First-principles data

We ran transition-state theory on CCSD(T)//PBE0-D3(BJ) on the gas-phase reaction RuF3 + NH3 → RuF2(NH2) + HF (remark: not checked against measurements; the saddle lies below the separated products; a ground state's spin is unsure; the program warned about an electronic state; the reactants first form a complex; the products need a change of spin; the barrier from the reactants' complex may be much higher; at the collision or kT/h limit) and found that its log10 of the rate per molecule in s⁻¹ at a co-reactant partial pressure of 100 Pa and 200 °C is 7.0.